Calculated properties

formula; case; method; remark; H incorporation energy per atom in the vacancy, referenced to H₂ gas, charge 0 when empty and +1 when filled, Fermi level at the CBM (negative is favorable) [eV]; H incorporation energy per atom in the vacancy, referenced to H₂ gas, charge +2 when empty and +1 when filled, Fermi level at the CBM (negative is favorable) [eV]
an O vacancy holding one H in amorphous In-Sn-Zn oxide (In:Sn:Zn = 1:1:1); mean over sites; HSE06 hybrid DFT; "a learned potential made the glass; not checked against measurements"; -0.44; -0.24